r²SCAN gives Cl substituting for S in Ta14AuS2 (R-3) (1 in 4) a mean density of states in a window of roughly ±0.4 eV centred on E_F of 0.639 states/eV per atom.

HSE gives a (110) thin film of Ti-In compound Ti5In4 (thickness of about 7 Å, with substitution of the outermost In by Pb) a mean density of states in a window of roughly ±0.2 eV centred on E_F of 0.455 states/eV per atom.

r²SCAN gives gold tin antimonide (Au5Sn2Sb2) (C2/m) (remark: without LO-TO splitting) a highest optical phonon frequency at Γ of 135 cm-1.

GGA-PBEsol predicts that Mn substituting for Zr (8-fold site) in Zr5Ge3 (P63/mcm) (1 in 20) has a mean density of states in a window of roughly ±0.4 eV centred on E_F of 0.589 states/eV per atom, a spin polarization P close to the Fermi level of 5.08 %, a net magnetic moment of the simulation cell (spin only) of 2.354 μB and a largest atomic spin magnetic moment of 2.519 μB.

GGA-PBEsol gives the (11-20) facet of vanadium hafnium niobium carbide (VHfNbC3) (P3m1) (7.8 Å thick) a mean density of states in a window of roughly ±0.2 eV centred on E_F of 0.402 states/eV per atom.

SevenNet-0 (machine-learned potential) predicts that the Ti-Ru compound Ti5Ru (P4/mmm) (remark: doubtful: it relaxed to a cell whose proportions differ from the given one's by over 8%) has a softest optical mode frequency at q = 0 (negative if unstable) of 61.23 cm-1.

GGA-PBEsol gives Pt3Zn2 (P4/mmm) a formation energy from the elements of -0.45 eV atom⁻¹.

HISS+SOC predicts that an ultrathin sheet of ordered GaTe0.25S0.75 (Cm) (1-layer slab) (remark: doubtful) has an ionization energy of 5.89 eV.

GGA-PBEsol gives zirconium bismuth antimonide (Zr4Bi2Sb) (I-42d) a mean density of states in a window of roughly ±0.4 eV centred on E_F of 0.755 states/eV per atom.

GGA-PBEsol gives ordered Cs0.5K0.5O4Br (R-3m) a C44 of 5.62 GPa, a maximum phonon frequency at Γ (simulation cell) of 862.4 cm-1, a VRH Poisson's ratio of 0.346, a longitudinal wave velocity of the polycrystalline aggregate of 2.408 km s⁻¹, a polycrystalline shear wave velocity of 1.168 km s⁻¹ and a Θ_D (elastic) of 147.5 K.

MACE-MPA-0 (machine-learned potential) gives a neutral Mo-on-Al antisite (next to 4 Al, 2 Mo, 2 Nb and 4 Ni) in NbMoNi2Al4 (P-4m2) (32-atom cell, from the pure elements) a formation energy of 0.85 eV.

HSE gives the (010) facet of cesium palladium bromide (CsPdBr3) (C2/m) (5.4 Å thick) a calculated band gap of 3.05 eV.